Computed values

Formula & System & Theory & Remark & Result \\
\hline
amorphous In-Ga-Zn oxide (In:Ga:Zn = 5:1:6) & O atom (bonded to 1 In, 1 Ga and 1 Zn; 2.31 Å from the defect) at interstitial H (charge +1; as a hydroxyl; nearest metals In at 2.6 Å, In at 2.7 Å, In at 2.7 Å, Zn at 2.9 Å and Ga at 2.9 Å) & r2SCAN & such values missed their lab check; a learned potential made the glass; includes a lasting rearrangement of the glass & quadrupole coupling C_Q of ¹⁷O 4.18 MHz; field-gradient asymmetry η 0.03 \\
amorphous In-Ga-Zn oxide (In:Ga:Zn = 2:1:3) & O atom (bonded to 1 In, 1 Ga and 1 Zn at 1.84 to 2.18 Å), defect-free, quenched sample 7 & r2SCAN with semicore states & such values missed their lab check; a learned potential made the glass & quadrupole coupling C_Q of ¹⁷O -4.22 MHz \\
amorphous In-Ga-Zn oxide (In:Ga:Zn = 3:2:1) & O atom (bonded to 1 Ga and 2 Zn; 3.09 Å from the defect) at an O vacancy (charge +2; the missing O was bonded to 3 In and 1 Zn; nearest metals In at 2.3 Å, In at 2.3 Å, Zn at 2.5 Å, In at 2.5 Å and Ga at 3.4 Å) & r2SCAN & such values missed their lab check; a learned potential made the glass; includes a lasting rearrangement of the glass & quadrupole coupling C_Q of ¹⁷O 5.60 MHz; field-gradient asymmetry η 0.42 \\
amorphous Ga-Zn-O with Ga:Zn = 1:2 & O atom (bonded to 1 Ga and 2 Zn at 1.83 to 1.92 Å), defect-free, quenched sample 5 & LAK on r2SCAN geometries & such values missed their lab check; a learned potential made the glass & quadrupole coupling C_Q of ¹⁷O 3.61 MHz \\
amorphous In-Ga-O with In:Ga = 1:1 & O atom (bonded to 2 In and 2 Ga at 1.88 to 2.38 Å), defect-free, quenched sample 5 & LAK on r2SCAN geometries & such values missed their lab check; a learned potential made the glass; the sign means little, as η is near 1 & quadrupole coupling C_Q of ¹⁷O 2.90 MHz \\
amorphous Ga-Zn-O with Ga:Zn = 2:1 & O atom (bonded to 2 Ga and 1 Zn; 3.32 Å from the defect) at interstitial H (charge -1; as H on metal; nearest metals Ga at 1.6 Å, Ga at 2.5 Å, Zn at 2.6 Å, Ga at 2.9 Å and Ga at 3.1 Å) & r2SCAN & such values missed their lab check; a learned potential made the glass; usually not the lowest form at this charge & quadrupole coupling C_Q of ¹⁷O 5.56 MHz; field-gradient asymmetry η 0.35 \\
low-density amorphous structure of InGaZnO$_4$ at 5.53 grams per cubic centimetre & O atom (bonded to 2 In, 1 Ga and 1 Zn; 3.57 Å from the defect) at an O vacancy with one H 3.2 Å away (charge -1; as H on metal; the missing O was bonded to 3 In and 1 Ga; the metals nearest to the vacant site are Zn at 1.4 Å, In at 1.8 Å, In at 2.3 Å, Ga at 3.0 Å and Ga at 3.5 Å) & r2SCAN & such values missed their lab check; a learned potential made the glass; metals trap two of the electrons, and in HSE06 such forms are almost never as stable as charge +1; includes a lasting rearrangement of the glass & quadrupole coupling C_Q of ¹⁷O -1.73 MHz; field-gradient asymmetry η 0.71 \\
amorphous In-Zn-O with In:Zn = 1:2 & O atom (bonded to 2 In and 2 Zn at 2.02 to 2.08 Å), defect-free, quenched sample 6 & LAK on r2SCAN geometries & such values missed their lab check; a learned potential made the glass & quadrupole coupling C_Q of ¹⁷O 2.23 MHz \\
amorphous Ga-Zn-O with Ga:Zn = 5:1 & O atom (bonded to 3 Ga; 3.26 Å from the defect) at an O vacancy holding two H (charge 0; as two H on metals; the missing O was bonded to 3 Ga; nearest metals Ga at 1.7 Å, Ga at 1.9 Å, Ga at 2.3 Å, Ga at 3.3 Å and Ga at 3.4 Å) & r2SCAN & such values missed their lab check; a learned potential made the glass & quadrupole coupling C_Q of ¹⁷O 6.46 MHz; field-gradient asymmetry η 0.23 \\
amorphous Ga-Zn oxide (Ga:Zn = 1:1) & O atom (bonded to 2 Ga and 1 Zn; to 2 Ga and 2 Zn without the defect; 3.78 Å from the defect) at an O vacancy (charge +2; the missing O was bonded to 2 Ga and 1 Zn; nearest metals Ga at 1.6 Å, Ga at 2.0 Å, Zn at 2.0 Å, Zn at 3.0 Å and Zn at 3.4 Å) & LAK on r2SCAN geometries & such values missed their lab check; a learned potential made the glass; includes a lasting rearrangement of the glass & quadrupole coupling C_Q of ¹⁷O 4.42 MHz \\
amorphous In-Zn-O with In:Zn = 1:1 & O atom (bonded to 1 In and 3 Zn at 1.93 to 2.12 Å), defect-free, quenched sample 6 & LAK on r2SCAN geometries & such values missed their lab check; a learned potential made the glass & quadrupole coupling C_Q of ¹⁷O -2.48 MHz \\
amorphous In-Zn-O with In:Zn = 1:5 & O atom (bonded to 4 Zn; 3.18 Å from the defect) at an O vacancy with one H 2.7 Å away (charge -1; as H on metal; the missing O was bonded to 4 Zn; the metals nearest to the vacant site are Zn at 1.6 Å, Zn at 1.7 Å, Zn at 1.7 Å, Zn at 2.8 Å and Zn at 3.1 Å) & r2SCAN & such values missed their lab check; a learned potential made the glass; metals trap two of the electrons, and in HSE06 such forms are almost never as stable as charge +1 & quadrupole coupling C_Q of ¹⁷O 3.36 MHz; field-gradient asymmetry η 0.78 \\
Ga$_2$O$_3$ (amorphous) & O atom (bonded to 3 Ga at 1.79 to 1.93 Å), defect-free, quenched sample 7 & LAK on r2SCAN geometries & such values missed their lab check; a learned potential made the glass; the sign means little, as η is near 1 & quadrupole coupling C_Q of ¹⁷O -4.36 MHz \\
amorphous In-Ga oxide (In:Ga = 2:1) & O atom (bonded to 2 In and 1 Ga; 3.76 Å from the defect) at interstitial H (charge -1; as H on metal; nearest metals In at 1.8 Å, In at 1.8 Å, Ga at 3.0 Å, Ga at 3.1 Å and In at 3.3 Å) & r2SCAN & such values missed their lab check; a learned potential made the glass; usually not the lowest form at this charge & quadrupole coupling C_Q of ¹⁷O 3.05 MHz; field-gradient asymmetry η 0.66 \\
In-Ga-Zn oxide (amorphous, 1:2:1 metal atomic ratio) & O atom (bonded to 2 Ga and 2 Zn at 1.84 to 2.18 Å), defect-free, quenched sample 8 & r2SCAN with semicore states & such values missed their lab check; a learned potential made the glass; the sign means little, as η is near 1 & quadrupole coupling C_Q of ¹⁷O -2.12 MHz \\
In-Ga-Zn oxide (amorphous, 1:1:2 metal atomic ratio) & O atom (bonded to 3 In and 1 Zn; to 3 In without the defect; 3.89 Å from the defect) at interstitial H (charge -1; as a hydroxyl; nearest metals Ga at 2.3 Å, Ga at 2.4 Å, In at 2.8 Å, In at 2.8 Å and Zn at 2.9 Å) & LAK on r2SCAN geometries & such values missed their lab check; a learned potential made the glass; it may ionize in a larger cell; metals trap two of the electrons, and in HSE06 such forms are almost never as stable as charge +1; includes a lasting rearrangement of the glass; the sign means little, as η is near 1 & quadrupole coupling C_Q of ¹⁷O -3.11 MHz \\
In-Ga-Zn oxide (amorphous, 10:1:1 metal atomic ratio) & O atom (bonded to 4 In at 2.15 to 2.33 Å), defect-free, quenched sample 6 & LAK on r2SCAN geometries & such values missed their lab check; a learned potential made the glass & quadrupole coupling C_Q of ¹⁷O -1.47 MHz \\
amorphous In-Zn-O with In:Zn = 2:1 & O atom (bonded to 4 In; 3.41 Å from the defect) at an O vacancy holding two H (charge 0; as two H on metals; the missing O was bonded to 1 In and 2 Zn; nearest metals Zn at 2.0 Å, In at 2.1 Å, Zn at 2.3 Å, In at 3.4 Å and In at 3.4 Å) & HSE06 on r2SCAN geometries & such values missed their lab check; a learned potential made the glass; the sign means little, as η is near 1 & quadrupole coupling C_Q of ¹⁷O -2.63 MHz \\
In-Ga-Zn oxide (amorphous, 1:4:1 metal atomic ratio) & O atom (bonded to 1 In and 2 Ga; 3.16 Å from the defect) at an O vacancy (charge +2; the missing O was bonded to 1 Ga and 2 Zn; nearest metals Ga at 2.2 Å, Zn at 2.4 Å, Zn at 2.6 Å, Ga at 3.2 Å and Ga at 3.5 Å) & LAK on r2SCAN geometries & such values missed their lab check; a learned potential made the glass; includes a lasting rearrangement of the glass & quadrupole coupling C_Q of ¹⁷O 4.02 MHz \\
amorphous In-Ga-Zn oxide (In:Ga:Zn = 2:3:1) & O atom (bonded to 2 In and 1 Ga; 2.85 Å from the defect) at interstitial H (charge -1; as H on metal; nearest metals Ga at 1.7 Å, Zn at 1.7 Å, Ga at 2.5 Å, In at 3.5 Å and In at 3.6 Å) & LAK on r2SCAN geometries & such values missed their lab check; a learned potential made the glass; usually not the lowest form at this charge; includes a lasting rearrangement of the glass & quadrupole coupling C_Q of ¹⁷O 4.82 MHz \\
amorphous In-Ga oxide (In:Ga = 1:5) & O atom (bonded to 3 Ga; 3.90 Å from the defect) at interstitial H (charge -1; as a hydroxyl; nearest metals Ga at 2.2 Å, Ga at 2.3 Å, In at 2.7 Å, Ga at 3.3 Å and Ga at 3.6 Å) & r2SCAN & such values missed their lab check; a learned potential made the glass; the structure isn't a minimum in HSE06; it may ionize in a larger cell; metals trap two of the electrons, and in HSE06 such forms are almost never as stable as charge +1 & quadrupole coupling C_Q of ¹⁷O 6.14 MHz; field-gradient asymmetry η 0.10 \\
amorphous In-Ga-O with In:Ga = 1:2 & O atom (bonded to 2 In and 1 Ga; 2.80 Å from the defect) at interstitial H (charge -1; as H on metal; nearest metals Ga at 1.5 Å, Ga at 2.8 Å, Ga at 3.0 Å, Ga at 3.3 Å and In at 3.4 Å) & r2SCAN & such values missed their lab check; a learned potential made the glass; usually not the lowest form at this charge & quadrupole coupling C_Q of ¹⁷O 5.47 MHz; field-gradient asymmetry η 0.29 \\
amorphous In-Zn-O with In:Zn = 5:1 & O atom (bonded to 3 In; to 4 In without the defect; 2.71 Å from the defect) at an O vacancy (charge 0; the missing O was bonded to 2 In and 1 Zn; nearest metals Zn at 1.7 Å, In at 2.1 Å, In at 2.5 Å, Zn at 2.7 Å and In at 3.0 Å) & r2SCAN & such values missed their lab check; a learned potential made the glass; it may ionize in a larger cell & quadrupole coupling C_Q of ¹⁷O 3.73 MHz; field-gradient asymmetry η 0.69 \\
In-Ga-Zn oxide (amorphous, 5:1:3 metal atomic ratio) & O atom (neighbours Ga at 1.82 Å (which has 4 O), In at 2.11 Å (6 O), In at 2.30 Å (5 O); 3.31 Å from the defect) at an O vacancy holding one H (charge +1; as H on metal; the missing O was bonded to 4 In; nearest metals In at 2.0 Å, In at 2.0 Å, In at 2.3 Å, In at 3.6 Å and In at 3.6 Å) & LAK on r2SCAN geometries & such values missed their lab check; a learned potential made the glass & quadrupole coupling C_Q of ¹⁷O 5.31 MHz; field-gradient asymmetry η 0.62 \\
amorphous In-Zn-O with In:Zn = 1:3 & O atom (bonded to 3 Zn at 1.85 to 1.89 Å), defect-free, quenched sample 6 & r2SCAN with semicore states & such values missed their lab check; a learned potential made the glass & quadrupole coupling C_Q of ¹⁷O 4.62 MHz \\
In-Ga-Zn oxide (amorphous, 1:1:4 metal atomic ratio) & O atom (bonded to 1 In, 1 Ga and 1 Zn; 2.65 Å from the defect) at interstitial H (charge +1; as a hydroxyl; nearest metals Zn at 2.3 Å, Ga at 2.6 Å, Ga at 2.7 Å, In at 2.9 Å and Zn at 2.9 Å) & HSE06 on r2SCAN geometries & such values missed their lab check; a learned potential made the glass & quadrupole coupling C_Q of ¹⁷O 4.83 MHz \\